DFT results

nickel–tellurium neutral-atom pair in isolation, lowest-energy state found, with respect to the isolated atoms by scalar-relativistic Hartree-Fock (remark: not checked against measurements) => two-body interaction energy at 1.3 Å separation 43.69 eV, two-body interaction energy at 1.4 Å separation 29.03 eV, two-body interaction energy at 1.5 Å separation 19.05 eV, two-body interaction energy at 1.6 Å separation 12.49 eV, two-body interaction energy at 1.8 Å separation 5.317 eV, two-body interaction energy at 2 Å separation 1.879 eV
vanadium–gallium neutral-atom pair in isolation, lowest-energy state found, with respect to the isolated atoms by scalar-relativistic PBE0 (remark: not checked against measurements) => two-body interaction energy at 1.2 Å separation 39.00 eV, two-body interaction energy at 1.3 Å separation 25.50 eV, two-body interaction energy at 1.4 Å separation 16.95 eV, two-body interaction energy at 1.5 Å separation 11.04 eV, two-body interaction energy at 1.6 Å separation 7.072 eV, two-body interaction energy at 1.8 Å separation 2.185 eV
nitrogen–zinc neutral-atom pair in isolation, lowest-energy state found, with respect to the isolated atoms by scalar-relativistic ωB97M-V (remark: not checked against measurements) => two-body interaction energy at 0.4 Å separation 842.1 eV, two-body interaction energy at 0.45 Å separation 588.8 eV, two-body interaction energy at 0.5 Å separation 418.4 eV, two-body interaction energy at 0.6 Å separation 224.1 eV, two-body interaction energy at 0.7 Å separation 128.8 eV, two-body interaction energy at 0.8 Å separation 77.60 eV
copper–indium neutral-atom pair in isolation, lowest-energy state found, with respect to the isolated atoms by scalar-relativistic LDA (remark: not checked against measurements) => two-body interaction energy at 0.7 Å separation 645.2 eV, two-body interaction energy at 0.8 Å separation 393.9 eV, two-body interaction energy at 0.9 Å separation 247.6 eV, two-body interaction energy at 1 Å separation 156.7 eV, two-body interaction energy at 1.1 Å separation 98.28 eV, two-body interaction energy at 1.2 Å separation 61.38 eV
boron–niobium neutral-atom pair in isolation, lowest-energy state found, with respect to the isolated atoms by scalar-relativistic ωB97M-V (remark: not checked against measurements) => two-body interaction energy at 0.9 Å separation 56.77 eV, two-body interaction energy at 1 Å separation 33.60 eV, two-body interaction energy at 1.1 Å separation 19.26 eV, two-body interaction energy at 1.2 Å separation 10.47 eV, two-body interaction energy at 1.3 Å separation 4.619 eV, two-body interaction energy at 1.4 Å separation 1.096 eV
arsenic–mercury neutral-atom pair in isolation, lowest-energy state found, with respect to the isolated atoms by scalar-relativistic CCSD(T) (remark: not checked against measurements) => two-body interaction energy at 0.5 Å separation 3158.6 eV, two-body interaction energy at 0.6 Å separation 1665.9 eV, two-body interaction energy at 0.7 Å separation 949.8 eV, two-body interaction energy at 0.8 Å separation 574.6 eV, two-body interaction energy at 0.9 Å separation 356.7 eV, two-body interaction energy at 1 Å separation 223.5 eV
molybdenum–lutetium neutral-atom pair in isolation, lowest-energy state found, with respect to the isolated atoms by scalar-relativistic r2SCAN (remark: not checked against measurements) => two-body interaction energy at 0.8 Å separation 584.6 eV, two-body interaction energy at 0.9 Å separation 347.1 eV, two-body interaction energy at 1 Å separation 207.9 eV, two-body interaction energy at 1.1 Å separation 126.2 eV, two-body interaction energy at 1.2 Å separation 77.43 eV, two-body interaction energy at 1.3 Å separation 47.64 eV
an isolated pair of neutral K and In atoms, lowest electronic state found, relative to the separate atoms by scalar-relativistic ωB97M-V (remark: not checked against measurements) => two-body interaction energy at 0.6 Å separation 975.1 eV, two-body interaction energy at 0.7 Å separation 572.1 eV, two-body interaction energy at 0.8 Å separation 347.4 eV, two-body interaction energy at 0.9 Å separation 221.8 eV, two-body interaction energy at 1 Å separation 147.7 eV, two-body interaction energy at 1.1 Å separation 100.9 eV